a-In-Zn-O (cation ratio In:Zn = 1:2), Zn atom (bonded to 4 O; 2.88 Å from the defect) at interstitial H (charge +1; as a hydroxyl; nearest metals Zn at 2.4 Å, Zn at 2.4 Å, Zn at 2.5 Å, Zn at 2.6 Å and In at 2.6 Å) by r2SCAN (remark: such values missed their lab check; a learned potential made the glass) -> quadrupole coupling C_Q of ⁶⁷Zn 26.4 MHz, field-gradient asymmetry η 0.22
a-In-Zn-O (cation ratio In:Zn = 1:5), Zn atom (bonded to 4 O; 3.86 Å from the defect) at an O vacancy (charge +2; the missing O was bonded to 4 Zn; nearest metals Zn at 1.9 Å, Zn at 2.0 Å, Zn at 2.1 Å, Zn at 2.9 Å and Zn at 3.3 Å) by LAK on r²SCAN geometries (remark: such values missed their lab check; a learned potential made the glass) -> quadrupole coupling C_Q of ⁶⁷Zn 24.5 MHz
a-Ga-Zn-O (cation ratio Ga:Zn = 1:5), Zn atom (bonded to 4 O at 1.94 to 2.06 Å) (the lower in coupling of 2 such), defect-free, quenched sample 3 by r²SCAN with semicore states (remark: such values missed their lab check; a learned potential made the glass) -> quadrupole coupling C_Q of ⁶⁷Zn -20.8 MHz